First-principles data

When WPBr (space group P-6m2) is calculated with PBE+D3(BJ), the ρ is 9.181 g cm⁻³, the mean distance to the closest neighbouring atom is 2.545 Å, the a is 3.168 Å, the lattice parameter c is 12.27 Å and the mean Br-site bond distance (CN = 3) is 2.646 Å.